Computed values

## Ti5Si3 [P63/mcm], W substituting for Ti (8-fold site), 1 in 20
HSE06 results
remark: doubtful: it includes the strain energy of another functional's geometry
substitution energy: 0.60 eV

## Ga3BN3P [P3m1], (11-20) surface, 7.9 Å film
MACE-MPA-0 (machine-learned potential) results
γ_surf: 1.07 J/m2

## NpSeO5, isolated sheet
PBEsol+U results
maximum spin magnetic moment on a single atom: 0.762 μ_B

## Cs2MnF5 [P4/mmm]
r2SCAN50 results
remark: not the ground state
theoretical largest Eg near the Fermi energy: 8.371 eV
theoretical highest occupied to lowest unoccupied eigenvalue gap: 8.371 eV
maximum spin magnetic moment on a single atom: 3.535 μ_B

## VCr7 [I4/mmm]
r2SCAN results
lattice parameter a: 4.021 angstrom
c-axis length: 11.40 angstrom
density: 7.476 g/cm^3
average distance from each atom to its closest neighbor: 2.458 angstrom
minimum nearest-neighbour distance: 2.453 angstrom

## AuAsTe4 [C2/m], Au_i^{×}, 36 atoms per supercell
vdW-DF3-opt2 results
near-Fermi-level density of states (DOS, window half-width ≈ 0.4 eV): 0.512 states/eV per atom

## Ti4O5 [I4/m], Ag substituting for Ti, 1 in 16
r2SCAN results
lattice parameter a: 6.671 angstrom
c-axis length: 4.150 angstrom
average of the 6 shortest interatomic distances from the doping site: 2.295 angstrom
lattice volume change on a per-atom basis: 2.425 %

## Ti5Co4Cu [P4/mmm], (110) face, 8.3 Å thick layer
r2SCAN+rVV10 results
remark: doubtful
near-Fermi-level density of states (DOS, window half-width ≈ 0.2 eV): 0.654 states/eV per atom
spin polarization near the Fermi level: 18.96 %
maximum spin magnetic moment on a single atom: 1.427 μ_B